Computed values

DFT (r2SCAN) run on monoclinic AgIn₂NiBiSb (C2) finished: shortest distance from In to its first shell of neighbours = 2.912 Å, longest distance from In to its first shell of neighbours = 3.817 Å